Computed values

Ta₂MgO₆ in P321, holes by HSE06 with spin–orbit coupling -> S at carrier concentration 1e+18 cm⁻³ and T = 600 K 832 uV/K, S at carrier concentration 1e+19 cm⁻³ and T = 600 K 633 uV/K, S at carrier concentration 1e+20 cm⁻³ and T = 600 K 435 uV/K, S at carrier concentration 1e+21 cm⁻³ and T = 600 K 236 uV/K
HfCuRbSe₂S in Cmcm, evaluated at temperature T = 300 K by r²SCAN -> third-order anharmonic force in classically sampled thermal configurations as a percent of the harmonic force 21, percent of heat-carrying phonon scattering due to four-phonon processes 14, percentage of lattice thermal conductivity from wave-like tunnelling 8
Ga2AlTe3 in C2/m by r²SCAN+rVV10 -> √⟨u²⟩ per Cartesian component for Ga at 0 K 0.047 Å, √⟨u²⟩ per Cartesian component for Al at 0 K 0.056 Å, √⟨u²⟩ per Cartesian component for Te at 0 K 0.042 Å
SnIn₄Se₈ in R3m by r²SCAN+rVV10 -> vibrational Helmholtz energy A_vib at 50 K 23 meV/atom, vibrational Helmholtz energy A_vib at 100 K 17 meV/atom, vibrational Helmholtz energy A_vib at 200 K -8 meV/atom, vibrational Helmholtz energy A_vib at 298 K -45 meV/atom, vibrational Helmholtz energy A_vib at 600 K -201 meV/atom, vibrational Helmholtz energy A_vib at 1000 K -467 meV/atom